tetragonal Zr-Ag-Ni compound Zr2AgNi (P4/mmm) by PET-OMat-S (machine-learned potential) (remark: without LO-TO splitting) → highest optical phonon frequency at Γ 171 cm⁻¹
hexagonal YNbN2S (P-6m2), uniaxial strain ∥ [0001]: +1% by DFT-PBEsol (remark: without LO-TO splitting) → highest optical phonon frequency at Γ 798 cm⁻¹